Simulation summary

[r2SCAN+rVV10] amorphous Ga17Ge14Se57Te12 (remark: a learned potential made the glass; this method failed its lab check; its conductivities tend to be low): 100 K thermal conductivity by the Allen-Feldman (AF) method = 0.137 W/m·K, 150 K thermal conductivity by the Allen-Feldman (AF) method = 0.145 W/m·K, 200 K thermal conductivity by the Allen-Feldman (AF) method = 0.149 W/m·K, 250 K thermal conductivity by the Allen-Feldman (AF) method = 0.151 W/m·K, 400 K thermal conductivity by the Allen-Feldman (AF) method = 0.153 W/m·K, 500 K thermal conductivity by the Allen-Feldman (AF) method = 0.154 W/m·K